Mg3Nb2O8 [C2/m], -2% axial strain in the [100] direction / PBEsol / onset energy of strong light absorption (abs. coeff. 10/μm) 4.841 eV / R at 589 nm 13.06 % / refractive index at 589 nm 2.132 / optical constant k at λ = 589 nm 0.000 / refractive index at 193 nm 2.251 / optical constant k at λ = 193 nm 1.033
LiAgAl2Sn2Se8 [Imm2] / r2SCAN / onset energy of strong light absorption (abs. coeff. 10/μm) 2.586 eV / R at 589 nm 25.40 % / refractive index at 589 nm 2.990 / optical constant k at λ = 589 nm 0.333 / refractive index at 193 nm 1.936 / optical constant k at λ = 193 nm 2.291